Computed values

ZrPtSe3Te in P3m1 / LAK / density of electronic states g(E) within roughly 0.4 eV on either side of the Fermi level 0.186 states/eV per atom
V3S4 in P63/m, neutral sulfur vacancy (Vac_S) (6-fold site), simulation box of 28 atoms / GGA-PBE / density of electronic states g(E) within roughly 0.4 eV on either side of the Fermi level 0.648 states/eV per atom
Ti2CN in P4/mmm, Sn substituting for Ti (next to 2 C and 4 N), 1 in 16 / GGA-PBE / density of electronic states g(E) within roughly 0.4 eV on either side of the Fermi level 0.298 states/eV per atom
Ti2NbAlC2 in P3m1, neutral titanium vacancy (V_Ti) (site 1 of 4), simulation box of 48 atoms / GGA-PBE (remark: doubtful: the average over energy may be far from the value at the Fermi level itself, and can even change the other way) / density of electronic states g(E) within roughly 0.4 eV on either side of the Fermi level 0.393 states/eV per atom
A15 Nb3Pb in Pm-3n, neutral H interstitial, 32-atom cell / r²SCAN / density of electronic states g(E) within roughly 0.4 eV on either side of the Fermi level 1.006 states/eV per atom
RuCuAl2 in Amm2, neutral ruthenium vacancy (V_Ru) (next to 8 Al, 1 Cu and 5 Ru), simulation box of 24 atoms / GGA-PBEsol / density of electronic states g(E) within roughly 0.4 eV on either side of the Fermi level 0.327 states/eV per atom
W3MoSi8 in P2/m / r²SCAN / density of electronic states g(E) within roughly 0.4 eV on either side of the Fermi level 0.100 states/eV per atom
PdAu in R-3m, neutral gold vacancy (V_Au), in-plane biaxial strain of +1%, (0001) orientation (pseudocubic {111}), 32-atom simulation cell / GGA-PBEsol / density of electronic states g(E) within roughly 0.4 eV on either side of the Fermi level 0.722 states/eV per atom
ordered Sn0.5Ge0.5 in P3m1, bismuth incorporated on the germanium sublattice (Bi_Ge) (next to 4 Ge), 1 of 12 replaced / optB88-vdW / density of electronic states g(E) within roughly 0.4 eV on either side of the Fermi level 0.192 states/eV per atom
Ca2Si3C in R32 / r²SCAN / density of electronic states g(E) within roughly 0.4 eV on either side of the Fermi level 0.245 states/eV per atom
ZrTa4C5 in R-3m, neutral carbon vacancy (V_C) (site 2 of 3), simulation box of 40 atoms / r²SCAN+SOC / density of electronic states g(E) within roughly 0.4 eV on either side of the Fermi level 0.305 states/eV per atom
HfNbSiGeO8 in I-4m2 / LDA / density of electronic states g(E) within roughly 0.4 eV on either side of the Fermi level 0.306 states/eV per atom
TaW3Se4Te4 in P3m1 / r²SCAN+rVV10 / density of electronic states g(E) within roughly 0.4 eV on either side of the Fermi level 0.208 states/eV per atom
NbMoS4 in P-6m2, bismuth incorporated on the molybdenum sublattice (Bi_Mo), 1 of 4 replaced / PBE+D3(BJ) (remark: doubtful) / density of electronic states g(E) within roughly 0.4 eV on either side of the Fermi level 0.516 states/eV per atom
Ba2Mg4PbSb3 in P-4m2 / vdW-DF-C09 / density of electronic states g(E) within roughly 0.4 eV on either side of the Fermi level 0.363 states/eV per atom
L11 NiCu in R-3m, neutral Cu vacancy, 32-atom cell / GGA-PBEsol / density of electronic states g(E) within roughly 0.4 eV on either side of the Fermi level 1.256 states/eV per atom